compound; symmetry; case; method; remark; result
the gas-phase dissociative ionization e⁻ + BCl(NH3) → BCl + NH3⁺ + 2 e⁻; -; -; B2GP-PLYP-D3(BJ)//ωB97X-D3(BJ); not checked against measurements; thermochemical threshold energy at 0 K 10.27 eV
aqueous Ti(OH)3-OTi(OH)3 + H2PO4⁻ reaction (Ti–O cleavage, TiO2 cluster model); -; explicit solvation by 3 further H2O, 1 mol dm⁻³ etchant, mechanism in which the metal first coordinates the new ligand; ωB97M-V/SMD//B3LYP-D4; "this method missed its lab check; the change with temperature is unreliable; the metal has fewer neighbors than in many solids, so may react far more easily than its film; the metal may hold too few waters; ωB97M-V's barriers on metals are below measured ones; forms with a further bridge, which can be much lower, were left out"; "Gibbs energy barrier at 80 °C (largest rise from the reactants or any minimum reached first) 61.5 kJ/mol; log10 of the Eyring rate per bond in s⁻¹ (80 °C, 1 mol/L of etchant) 3.8; Gibbs energy barrier at 160 °C (largest rise from the reactants or any minimum reached first) 63.5 kJ/mol; log10 of the Eyring rate per bond in s⁻¹ (160 °C, 1 mol/L of etchant) 5.3"
removal of one neutral chlorine atom from gaseous MoCl2⁻ to leave MoCl⁻; -; -; ωB97M-V//ωB97X-D3(BJ); "not checked against measurements; a ground state's spin is unsure"; dissociation energy at 0 K 5.17 eV
F on O's site in amorphous In-Zn oxide (In:Zn = 2:1); -; at an O site originally bonded to In at 2.05 Å, In at 2.11 Å, In at 2.13 Å, Fermi level at the conduction band minimum, against ½F2 and ½O2; HSE06; "a learned potential made the glass; not checked against measurements; one site in one model"; "formation energy (charge +1) -1.25 eV; formation energy (charge -1) -0.16 eV"
Cl/Ag(100) with 9.0 Cl atoms nm⁻² adsorbed on the originally clean surface; -; 1.33 nm² supercell; r²SCAN+rVV10; a rebuilt layer, which a real surface needn't reach; "mean Bader charge before the modification (lifted surface Ag bonded to 3 Cl of the added atoms) -0.02 e; mean Bader charge after the modification (lifted surface Ag bonded to 3 Cl of the added atoms) 0.56 e; mean length of the intact back bonds to Ag before the modification (lifted surface Ag bonded to 3 Cl of the added atoms) 2.883 Å; mean length of the intact back bonds to Ag after the modification (lifted surface Ag bonded to 3 Cl of the added atoms) 2.849 Å"
gaseous Al(CH3CH(CH2)CH3)F2; -; -; PBE0-D3(BJ); -; "dipole moment 2.67 D; HOMO energy -8.41 eV; calculated HOMO-LUMO gap 7.65 eV; zero-point energy 332.2 kJ/mol; standard entropy at 298 K 394 J/(mol K)"
amorphous HfO2 with 6.7 OH per nm²; -; C atom (bonded to 2 O and C) of intact adsorbed EtCOOH, coverage 0.84 per nm²; r²SCAN ΔSCF on r²SCAN+rVV10 geometries; "not checked against measurements; one small patch, and a learned potential made the glass; less sure, as electrons probably drifted into a level that the hole pulls down"; "core-level C 1s binding-energy shift (relative to C bonded to 2 O and C in gaseous EtCOOH) -1.20 eV; final-state (screening) part of the C 1s shift (relative to C bonded to 2 O and C in gaseous EtCOOH) -1.93 eV"
beta-Ga2O3; -; O-Al pair (O_{i}–Al_{Ga}), charge +1, spin 1/2, on the Ga site with 6 O at a mean 2.00 Å, about C1 symmetry, nucleus: O with 1 O at 1.31 Å and 1 Al at 1.91 Å, part of the defect and with the most spin; HSE06; -; "isotropic ¹⁷O hyperfine coupling a -48.4 MHz; axial ¹⁷O hyperfine coupling b (A∥ = a + 2b) -92.8 MHz; quadrupole coupling eQVzz/h of ¹⁷O 14.8 MHz; field-gradient asymmetry η 0.89; net spin on the atom (in its Voronoi cell) 0.512 electrons; net s spin on the atom (in its PAW sphere) 0.009 electrons"
zinc blende Si0.5Ge0.5; -; Ga interstitial, atomically ordered alloy, minimum-energy site along the migration pathway; GGA-PBEsol; not checked against measurements; "relaxation volume (charge +1, Fermi level at the valence band top) 17.6 Å³; relaxation volume (charge +1, Fermi level at the conduction band bottom) 14.4 Å³"
[Al(NMe2)3]2 adsorbed on α-cristobalite SiO2(101) with 4.9 single silanols per nm²; -; coverage 0.61 per nm², intact; r²SCAN+rVV10; -; "deformation energy of the surface 0.47 eV; deformation energy of the adsorbate 0.45 eV; interaction energy of the deformed adsorbate and surface -2.29 eV; nonlocal dispersion term of the adsorption energy -0.69 eV"
SiO adsorbed on Si-terminated IrSi(011) (axes b < a < c); -; -; rev-vdW-DF2; this method missed its lab check on binding energies; "harmonic free energy of adsorption at 10 Pa (200 °C) -1.96 eV; harmonic free energy of adsorption at 10 Pa (300 °C) -1.70 eV; harmonic free energy of adsorption at 10 Pa (400 °C) -1.45 eV"
clean Cu2O(111); -; ordered monolayer of the phosphonic acid C2H7O3P (R-PO(OH)2 → RPO3H* + H*, R = ethyl, H* on a surface anion), surface density 3.23 molecules per nm², 1 in each cell; rev-vdW-DF2; "this kind of calculation missed its lab check; such changes were mostly too negative; a non-stoichiometric surface may be more stable; includes a rearrangement of the surface"; change in work function on coating (the step in the vacuum level, with no band bending) -1.01 eV
reaction Ir(hfac)(CO)* → Ir(hfac)* + CO* on Ir(111); -; hfac: hexafluoroacetylacetonate; harmonic transition-state theory on r²SCAN+rVV10//rev-vdW-DF2; the same calculation in rev-vdW-DF2 missed its lab check on barriers; "log10 of the forward rate constant in s⁻¹ (200 °C) 6.2; log10 of the forward rate constant in s⁻¹ (300 °C) 7.4; log10 of the forward rate constant in s⁻¹ (400 °C) 8.3; log10 of the backward rate constant in s⁻¹ (300 °C, per site at unit coverages) 7.8"
aqueous conversion of [Cu(NH3)(H2O)4]²⁺ (square pyramidal, doublet) to [Cu(NH3)(H2O)5]²⁺ (octahedral, doublet); -; stoichiometry completed with H₂O(l); ωB97M-V/SMD//B3LYP-D4 with no outer waters; not checked against measurements; standard Gibbs energy change at 25 °C -3.8 kJ/mol
the reaction SiH2F2* → SiH2F* + F* on Si-terminated PtSi(011) (axes b < a < c); -; -; harmonic transition-state theory on rev-vdW-DF2; this method missed its lab check on barriers; "log10 of the forward rate constant in s⁻¹ (200 °C) 4.7; log10 of the forward rate constant in s⁻¹ (300 °C) 5.9; log10 of the forward rate constant in s⁻¹ (400 °C) 6.7; log10 of the backward rate constant in s⁻¹ (300 °C, per site at unit coverages) -2.7; log10 of the reaction probability per collision from the gas (300 °C) -7.4"
reaction Co(Me-amd)2(g) + Si2H6(g) → CoSi2(s) + HMe-amd(g) + CH3NCNCH3(g) + 1/2 C2H4(g) + 3 H2(g); -; HMe-amd: N,N'-dimethylacetamidine, Me-amd: N,N'-dimethylacetamidinate; RPBE//rev-vdW-DF2; this method missed its lab check, putting depositions too far uphill; "electronic reaction energy -1.38 eV; reaction free energy with each gas at 1 bar (200 °C) -3.45 eV; reaction free energy with each gas at 1 bar (300 °C) -3.85 eV; reaction free energy with each gas at 1 bar (400 °C) -4.25 eV"
the reaction SiCl2OH* → SiCl2* + OH* on Si-terminated tetragonal WSi2(112); -; -; r²SCAN+rVV10//rev-vdW-DF2; not checked against measurements; reaction energy (each species adsorbed separately) -0.21 eV
gaseous AlMe2Ph; -; name: dimethyl(phenyl)aluminium; binary-encounter-Bethe (BEB) theory on Hartree-Fock orbitals with an ωB97M-V threshold; not checked against measurements; "total electron-impact ionization cross section at 70 eV 21.6 Å²; total electron-impact ionization cross section at 100 eV 20.7 Å²; total electron-impact ionization cross section at 200 eV 16.2 Å²; total electron-impact ionization cross section at 500 eV 9.36 Å²; total electron-impact ionization cross section at 1000 eV 5.64 Å²"
non-crystalline silicon oxycarbide containing 9 atom % C but no H (simulation cell Si42C10O64); -; one N2 molecule, TS geometry, bottleneck site of one supercell, within a ring formed by 12 Si, 1 C and 11 O atoms, centred 2.82 Å from the closest atom of the undistorted network, shortest contact N···O = 2.90 Å; r²SCAN+rVV10; "the glass is a bond-switching model; for the intact gas, which may also react with the glass; the top is approximate, as no saddle converged"; "Bader charge of the molecule 0.00 e; bond length in the molecule 1.112 Å; largest displacement of an atom of the glass 0.07 Å; strain energy of the glass 0.01 eV"
gas-phase reaction Co(iPr-fmd)3 → Co(iPr-fmd)2 + iPr-fmd; -; iPr-fmd: N,N'-diisopropylformamidinato; a collision-limit estimate on r²SCAN-D4//PBE0-D3(BJ); "not checked against measurements; the functionals disagree widely"; "log10 of an upper bound on the high-pressure rate constant in s⁻¹ (200 °C) 2.5; log10 of an upper bound on the high-pressure rate constant in s⁻¹ (300 °C) 6.2; log10 of an upper bound on the high-pressure rate constant in s⁻¹ (400 °C) 8.8"
reactant complex of the gas-phase reaction Al(CH3CH(CH3)O)(CH3)2 + Si(NH2)4 → Al(NHSi(NH2)3)(CH3)2 + CH3CH(CH3)OH; -; "singlet; second reactant: a molecular model of an amino group; surface modeled: silicon nitride"; ωB97M-V//ωB97X-D3(BJ); not checked against measurements; enthalpy at 298 K relative to the separated reactants -116.4 kJ/mol
cubic BP; -; substitutional O impurity at the P site, charge state -1, off-center O, free-carrier scattering neglected, defect concentration 1×10²⁰ cm⁻³; HSE06 (partly with r²SCAN force constants) + T-matrix and Boltzmann transport; "the same calculation in r2SCAN missed its lab check on dopants that give free carriers; from a small supercell, whose images affect the defect strongly"; "mean phonon-defect scattering rate (1.5 THz) 0.24 ns⁻¹; mean phonon-defect scattering rate (2 THz) 0.82 ns⁻¹; mean phonon-defect scattering rate (3 THz) 5.7 ns⁻¹; mean phonon-defect scattering rate (4 THz) 36 ns⁻¹; mean phonon-defect scattering rate (6 THz) 160 ns⁻¹; mean phonon-defect scattering rate (8 THz) 120 ns⁻¹"
Nb; No. 229; freestanding 0.7 nm thick membrane with (110) surface orientation, made, d = 3 ML, current parallel to [1-1-1], T = 300 K; PBEsol on rescaled r²SCAN geometries; not checked against measurements; "ballistic conductance per width 13.7 G₀/nm; ballistic conductance per cross-sectional area 1.52 ×10¹⁵ S/m²; ratio to the bulk's ballistic conductance per area 0.793; ratio to the bulk's conductivity (at the same constant relaxation time) 0.742"
reaction Ru(acac)2(CO)2(g) → Ru(s) + 11/2 C(s) + 3 CO2(g) + 7/2 CH4(g); -; acac: acetylacetonate; RPBE//rev-vdW-DF2; this method missed its lab check, putting depositions too far uphill; "electronic reaction energy -3.36 eV; reaction free energy with each gas at 1 bar (200 °C) -6.99 eV; reaction free energy with each gas at 1 bar (300 °C) -7.67 eV; reaction free energy with each gas at 1 bar (400 °C) -8.34 eV"
gaseous WO(NMe2)⁺; -; singlet, cation of: (dimethylamido)oxotungsten; ωB97X-D3(BJ); a ground state's spin is unsure; "Hirshfeld charge on the W atom 0.84 e; Hirshfeld charge on the O atom -0.19 e; Hirshfeld charge on the dimethylamido ligand 0.36 e"
gas-phase dissociation MeCN⁺ → CN⁺ + CH3; -; parent molecule: acetonitrile; ωB97M-V//ωB97X-D3(BJ); not checked against measurements; dissociation energy at 0 K 7.51 eV
Pca2_1 ZrO2:Si with 6.25% Si on the cation sublattice and 3.12% uncompensated O vacancies on the O sublattice; -; relaxed lattice parameters and positions (zero stress), one Zr30Si2O62 SQS, no configurational averaging; r²SCAN+rVV10; -; "effective coordination number of Si 4.4; mean bond length of Si 1.741 Å; effective coordination number of Zr 6.4; mean bond length of Zr 2.137 Å; effective coordination number of O 3.1; mean bond length of O 2.093 Å"
the reaction H2O* + O* → 2 OH* on Mo(321); -; -; harmonic transition-state theory on r²SCAN+rVV10//rev-vdW-DF2; "the same calculation in rev-vdW-DF2 missed its lab check on barriers; no saddle, as the path falls straight to the products"; "log10 of the forward rate constant in s⁻¹ (200 °C, per site at unit coverages) 12.7; log10 of the forward rate constant in s⁻¹ (300 °C, per site at unit coverages) 12.5; log10 of the forward rate constant in s⁻¹ (400 °C, per site at unit coverages) 12.3; log10 of the backward rate constant in s⁻¹ (300 °C, per site at unit coverages) 3.7"
gaseous Mo(MeCp)(CO); -; name: carbonyl(methylcyclopentadienyl)molybdenum; ωB97M-V//ωB97X-D3(BJ); a ground state's spin is unsure; change in the cation's energy on relaxing from the neutral's geometry -0.28 eV
5-layer stack of WSe2 in AbA BaB CbC BcB CbC stacking; -; stacking listed bottom to top, anions in uppercase; rev-vdW-DF2 with spin-orbit coupling; not checked against measurements; "conduction band minimum relative to the vacuum above (at 0.56 of the way from Γ to K) -4.086 eV; share of the conduction band minimum on layer 1 from the bottom 4 %; share of the conduction band minimum on layer 2 from the bottom 23 %; share of the conduction band minimum on layer 3 from the bottom 44 %; share of the conduction band minimum on layer 4 from the bottom 18 %; share of the conduction band minimum on layer 5 from the bottom 10 %"
gaseous TeMe(NHMe); -; name: methyl(methylamido)tellurium; ωB97M-V//ωB97X-D3(BJ); not checked against measurements; "vertical ionization energy 7.98 eV; adiabatic ionization energy 7.36 eV"
gaseous Si(OtBu)3⁻; -; singlet, anion of: tris(tert-butoxo)silicon; ωB97X-D3(BJ); -; "shortest Si-O distance (center to ligand) 1.718 Å; longest Si-O distance (center to ligand) 1.765 Å; smallest O-Si-O angle 94 degrees; largest O-Si-O angle 102 degrees"